Simulation summary

Calculations on orthorhombic HgZn$_3$S$_2$Se$_2$ (space group Amm2, orthorhombic) with PBEsol yield a hole mass (harmonic mean over directions) of 0.184 m_e. Calculations on rhombohedral Mg$_2$AsF (space group R3m, rhombohedral) with PBE yield a hole mass (harmonic mean over directions) of 0.279 m_e. Calculations on orthorhombic Al$_4$P$_3$As (space group Amm2, orthorhombic) (+2.4% uniaxial strain along [010]) with PBEsol yield a hole mass (harmonic mean over directions) of 0.321 m_e, an energy relative to the unstrained cell of 4.273 meV/atom and a uniaxial stress, positive in tension of 2.693 GPa. Calculations on Ba2ZrTiO6 (space group Fm-3m) (-1% uniaxial strain along [110]) with rev-vdW-DF2 yield a hole mass (harmonic mean over directions) of 1.140 m_e. Calculations on monoclinic ScCu$_2$GaO$_4$ (space group C2/m, monoclinic) with PBE (remark: doubtful) yield a hole mass (harmonic mean over directions) of 5.372 m_e. With PBE, we obtain for rhombohedral Al$_2$AsSb (space group R3m, rhombohedral) (+1.6% biaxial strain in the (0001) plane) (remark: doubtful: the gap is so narrow that the bands may be inverted) a hole mass (harmonic mean over directions) of 0.160 m_e. With PBEsol, we obtain for MgZnHgTe3 (space group Imm2) a hole mass (harmonic mean over directions) of 0.178 m_e. With PBE+D3(BJ), we obtain for InP a hole mass (harmonic mean over directions) of 0.110 m_e. Measurements on it find a hole mass of 0.56 m_e (300 K). With PBEsol, we obtain for tetragonal Na$_2$TaNbO$_6$ (space group P4/mmm, tetragonal) (-1.5% uniaxial strain along [100]) (remark: doubtful) a hole mass (harmonic mean over directions) of 1.635 m_e. With AM05, we obtain for trigonal Y$_3$InGa$_2$N$_6$ (space group P3m1, trigonal) (remark: doubtful) a hole mass (harmonic mean over directions) of 0.720 m_e. Calculations on trigonal LiSbSe$_2$ (space group P3m1, trigonal) with PBE yield a hole mass (harmonic mean over directions) of 0.064 m_e. With LDA, we obtain for trigonal TiSiC$_2$ (space group P3m1, trigonal) (+1% biaxial strain in the (0001) plane) (remark: doubtful) a hole mass (harmonic mean over directions) of 4.555 m_e. With GLLB-SC, we obtain for zinc-blende AlAs (space group F-43m) a hole mass (harmonic mean over directions) of 0.286 m_e. Calculations on trigonal CdZnS$_2$ (space group P3m1, trigonal) with TPSS yield a hole mass (harmonic mean over directions) of 0.442 m_e. With r2SCAN, we obtain for monoclinic MgCd$_4$ZnTe$_6$ (space group Cm, monoclinic) (-0.5% biaxial strain in the (001) plane) a hole mass (harmonic mean over directions) of 0.260 m_e. With PBE, we obtain for orthorhombic Sn$_2$SbS$_2$Br$_3$ (space group Cmc2$_1$, orthorhombic) a hole mass (harmonic mean over directions) of 1.922 m_e. Calculations on In3Al2As4Sb (space group Cm) with PBEsol (remark: doubtful: the gap is so narrow that the bands may be inverted) yield a hole mass (harmonic mean over directions) of 0.061 m_e. Calculations on trigonal BaMg$_2$P$_2$ (space group P$\bar{3}$m1, trigonal) (+2.25% biaxial strain in the (0001) plane) with r2SCAN yield a hole mass (harmonic mean over directions) of 0.386 m_e. Calculations on NaBiO2 (space group R-3m) (+3% biaxial strain in the (10-10) plane) with PBE (remark: doubtful) yield a hole mass (harmonic mean over directions) of 2.198 m_e. With PBE+D3, we obtain for Al4PAs3 (space group Pc) a hole mass (harmonic mean over directions) of 0.253 m_e. With SCAN, we obtain for monoclinic ZrPtS$_4$ (space group C2/m, monoclinic) (-0.8% uniaxial strain along [001]) (remark: doubtful) a hole mass (harmonic mean over directions) of 0.875 m_e. Calculations on AlB5N6 (space group Amm2) with GFN1-xTB (tight binding) (remark: doubtful: it relaxed to a cell whose proportions differ from the given one's by over 8%) yield a hole mass (harmonic mean over directions) of 1.801 m_e. Calculations on trigonal Ba$_2$CaTi$_3$O$_9$ (space group P$\bar{3}$m1, trigonal) (on the lattice of Ba2SrTi3O9) with r2SCAN+rVV10 yield a hole mass (harmonic mean over directions) of 1.179 m_e. Calculations on hexagonal Sc$_2$O$_2$S (space group P6$_3$/mmc, hexagonal) (+1% uniaxial strain along [1-100]) with PBE yield a hole mass (harmonic mean over directions) of 0.843 m_e. Calculations on trigonal In$_2$SeS (space group P$\bar{3}$m1, trigonal) with LDA (VWN) yield a hole mass (harmonic mean over directions) of 0.118 m_e. Calculations on hexagonal Y$_2$ScAlO$_6$ (space group P$\bar{6}$m2, hexagonal) with r2SCAN yield a hole mass (harmonic mean over directions) of 1.488 m_e, a shear modulus (Hill average) of 79.20 GPa, a Young's modulus (Hill average) of 206.3 GPa, an elastic constant C11 of 261.4 GPa and an elastic constant C12 of 132.9 GPa. With SCAN, we obtain for YLuTa2O8 (space group P2) (-2.4% biaxial strain in the (010) plane) a hole mass (harmonic mean over directions) of 2.093 m_e. Calculations on monoclinic BaPS$_3$ (space group P2$_1$/c, monoclinic) with PBEsol yield a hole mass (harmonic mean over directions) of 1.278 m_e. Calculations on tetragonal Sn$_2$PbSiO$_8$ (space group I$\bar{4}$m2, tetragonal) with PBEsol (remark: doubtful: the gap is so narrow that the bands may be inverted) yield a hole mass (harmonic mean over directions) of 4.572 m_e. Calculations on monoclinic Hf$_2$ZrSiSe$_8$ (space group Cm, monoclinic) with PBE yield a hole mass (harmonic mean over directions) of 1.474 m_e. Calculations on rhombohedral Sc$_2$InGaO$_6$ (space group R3, rhombohedral) (-0.75% biaxial strain in the (0001) plane) with GLLB-SC (remark: doubtful) yield a hole mass (harmonic mean over directions) of 2.514 m_e. Calculations on orthorhombic Hf$_3$GeO$_8$ (space group Pmm2, orthorhombic) (on the lattice of Hf3SnO8) with PBE (remark: doubtful) yield a hole mass (harmonic mean over directions) of 1.967 m_e.